First-principles data

At the MACE-MPA-0 (machine-learned potential) level, La2Pd2O3N (Fmmm) (on the lattice of La2Ni2O3N) (remark: without LO-TO splitting) shows a maximum zone-center phonon frequency (no LO-TO splitting) of 796 cm-1.